Formula & Space group & Functional & Result \\
\hline
hexagonal SrGaSn & P$\bar{6}$m2 & r²SCAN & Im ε$_{inter}$ at ħω = 3 eV 14; Im ε$_{inter}$ at ħω = 5 eV 5.6 \\
tetragonal Y$_2$RuIr$_3$P$_4$ & P$\bar{4}$m2 & r²SCAN & mean Bader atomic volume of yttrium 14.2 Å^3; mean Bader atomic volume of ruthenium 16.9 Å^3; mean Bader atomic volume of iridium 19.1 Å^3; mean Bader atomic volume of phosphorus 14.3 Å^3 \\
orthorhombic La$_2$PdCu$_5$ & Cmcm & r²SCAN & plasma frequency ω$_p$ 3.47 eV; RMS Fermi velocity 4.07 ×10⁵ m/s; figure of merit ρ$_{0λ}$ 17.7 ×10⁻¹⁶ Ω m²; ω$_p$,min 2.44 eV; maximum plasma energy ħω_p 3.94 eV; ρλ product along the best axis 14.3 ×10⁻¹⁶ Ω m² \\
monoclinic NaLi$_3$V$_4$O$_{12}$ & C2 & r²SCAN & E$_{form}$ -2.5 eV/atom \\